DFT results

Q: What does revTPSS give for MnTe in Fm-3m (remark: not the ground state; doubtful)?
A: The density of states within about 0.2 eV of the Fermi level is 0.494 states/eV per atom and the mean Fermi velocity is 5.859 10⁵ m/s.

Q: What does LAK give for ZrP2 in P6/mmm (on the lattice of YP2)?
A: The density of states within about 0.2 eV of the Fermi level is 0.491 states/eV per atom and the mean Fermi velocity is 8.033 10⁵ m/s.